[HSE06] β-Si3N4 (P63/m), P on Si's site, charge 0, spin 1/2, about C1 symmetry, nucleus: N with 1 P at 1.69 Å and 2 Si at 1.74 to 1.75 Å, 1.69 Å from the atom with the most spin (remark: this charge is never the stable one): ¹⁴N isotropic hyperfine coupling constant = 23.4 MHz, ¹⁴N dipolar HFCC A_dip (A∥ = A_iso + 2A_dip) = 2.76 MHz, ¹⁴N nuclear quadrupole coupling constant = -3.21 MHz, asymmetry parameter η = 0.53, local spin population from Voronoi analysis = 0.069 electrons, s contribution to the site's PAW-sphere spin magnetisation = 0.007 electrons
[r²SCAN on HSE06 geometries] AlN, C replacing Al, charge +2, spin 1/2, about Cs symmetry, nucleus: N with 3 Al at 1.88 to 1.90 Å, with the most spin (remark: in a test radical the isotropic part was over 25% off the all-electron value): ¹⁴N isotropic hyperfine coupling constant = 47.4 MHz, ¹⁴N dipolar HFCC A_dip (A∥ = A_iso + 2A_dip) = 37.2 MHz